Simulation summary

PBEsol+D3(BJ) gives AlSnMg₆ [P4/mmm] (in the unit cell of Mg₆GaAl) a computed VBM–CBM gap of 0.0 eV.